Calculated properties

Within r2SCAN, iron palladium (FePd) in I41/amd ((001) biaxial strain, ε = -0.5%) is found to have a mean atomic volume of 13.7 Å³ per atom.
Within PBEsol, HfCoP in P-6m2 is found to have a bulk elastic modulus of 202 GPa.
Within OFR2, MgHfIrAl in F-43m is found to have an E_form of -0.66 eV per atom.
Within SCAN+rVV10, ZrGa2Al in I-4m2 is found to have a mean atomic volume of 17.0 Å³ per atom.
RhPdZn2 in P4/mmm was studied in PBEsol, where its computed E_g equals 0.00 eV.
Within rev-vdW-DF2, Sn2PtS4Se2 in C2/m ((100) biaxial strain, ε = +0.5%) is found to have a mean atomic volume of 23.1 Å³ per atom.
CoPt2Ni in P2/m ((001) biaxial strain, ε = -1.2%) was studied in WC, where its density of states within about 0.2 eV of the Fermi energy equals 1.268 states/eV per atom, its mean magnitude of the group velocity on the Fermi surface equals 2.935 10⁵ m/s, its spin polarisation near the Fermi level equals -68.10 % and its maximum site-projected spin moment equals 1.931 μ_B.
Within HSE06, YSc5WO12 in P1 is found to have a density of 5.165 g/cm3, an avg. NN distance r_NN of 2.001 Å, an a of 6.049 Å, a lattice parameter b of 6.149 Å, a lattice parameter c of 6.217 Å and a mean Sc–neighbor distance (6 nearest neighbors) of 2.134 Å.